First-principles data

Compound & Theory & Remark & Minimum thermal conductivity κ_min at 300 K from the Cahill model [W m⁻¹ K⁻¹] & High-T Cahill-Watson-Pohl minimum thermal conductivity [W m⁻¹ K⁻¹] & v_L [km s⁻¹] & Shear wave velocity [km s⁻¹] \\
\hline
amorphous Hf80Lu12Ti8 oxide & r2SCAN+rVV10 & a learned potential made the glass & 0.94 & 1.0 & 4.81 & 2.53 \\
(Al2O3)0.195(HfO2)0.376(Y2O3)0.148(ZrO2)0.282 glass & r2SCAN+rVV10 & a learned potential made the glass & 1.0 & 1.2 & 5.53 & 2.95 \\
(SiO2)0.67(K2O)0.117(CaO)0.212 glass & r2SCAN+rVV10 & a learned potential made the glass; the cells have voids & 0.89 & 0.99 & 5.17 & 2.96 \\
(In2O3)0.429(SnO2)0.343(SiO2)0.229 glass & r2SCAN+rVV10 & a learned potential made the glass & 0.90 & 1.0 & 4.93 & 2.50 \\
(In2O3)0.562(SnO2)0.344(ZnO)0.094 glass & r2SCAN+rVV10 & a learned potential made the glass & 0.90 & 1.0 & 5.02 & 2.51 \\
amorphous Ge63Nb29Ti8 oxide & r2SCAN+rVV10 & a learned potential made the glass; the cells have voids & 0.73 & 0.78 & 4.07 & 2.32 \\
amorphous Al66La34 oxide & r2SCAN+rVV10 & a learned potential made the glass & 1.0 & 1.2 & 5.81 & 3.06 \\
(Ta2O5)0.449(ZrO2)0.391(SiO2)0.087(BaO)0.072 glass & r2SCAN+rVV10 & a learned potential made the glass & 0.78 & 0.85 & 4.23 & 2.28 \\
amorphous Hf56La35Si9 oxide & r2SCAN+rVV10 & a learned potential made the glass & 0.80 & 0.87 & 4.50 & 2.26 \\
(Al2O3)0.64(P2O5)0.25(B2O3)0.11 glass & r2SCAN+rVV10 & a learned potential made the glass & 1.3 & 1.5 & 6.74 & 3.76 \\
amorphous Si12Te80Se8 & r2SCAN+rVV10 & a learned potential made the glass; its conductivities tend to be high & 0.23 & 0.23 & 2.17 & 1.19 \\
(HfO2)0.595(TiO2)0.324(Y2O3)0.081 glass & r2SCAN+rVV10 & a learned potential made the glass & 0.94 & 1.1 & 4.91 & 2.56 \\
In10Si13As6S71 glass (at.%) & r2SCAN+rVV10 & a learned potential made the glass; its conductivities tend to be high & 0.35 & 0.35 & 2.72 & 1.47 \\
amorphous As40Ge30Se30 & r2SCAN+rVV10 & a learned potential made the glass; its conductivities tend to be high & 0.37 & 0.38 & 2.84 & 1.59 \\
(Ta2O5)0.3(Nb2O5)0.238(HfO2)0.277(GeO2)0.185 glass & r2SCAN+rVV10 & a learned potential made the glass & 0.79 & 0.85 & 4.22 & 2.30 \\
(TiO2)0.65(ZrO2)0.35 glass & r2SCAN+rVV10 & a learned potential made the glass & 1.2 & 1.4 & 6.38 & 3.29 \\
amorphous As39Sb24Se37 & r2SCAN+rVV10 & a learned potential made the glass; its conductivities tend to be high & 0.29 & 0.29 & 2.39 & 1.28 \\
amorphous Ge24Sb8Te68 & r2SCAN+rVV10 & a learned potential made the glass; its conductivities tend to be high & 0.24 & 0.24 & 2.22 & 1.20 \\
amorphous Si80Ti20 oxide & r2SCAN+rVV10 & a learned potential made the glass; the cells have voids & 0.99 & 1.1 & 5.46 & 3.27 \\
(TiO2)0.74(HfO2)0.19(BaO)0.07 glass & r2SCAN+rVV10 & a learned potential made the glass & 1.1 & 1.2 & 5.57 & 2.91 \\
N40Si35H25 glass (2.062 g/cm3) & r2SCAN+rVV10 & a learned potential made the glass & 1.3 & 1.6 & 7.20 & 4.33 \\
amorphous Hf53Sc47 oxide & r2SCAN+rVV10 & a learned potential made the glass & 1.0 & 1.2 & 5.44 & 2.84 \\
Si21Te27Se52 glass (at.%) & r2SCAN+rVV10 & a learned potential made the glass; its conductivities tend to be high & 0.24 & 0.24 & 2.17 & 1.14 \\
amorphous Nb62Bi38 oxide & r2SCAN+rVV10 & a learned potential made the glass & 0.67 & 0.71 & 3.72 & 2.02 \\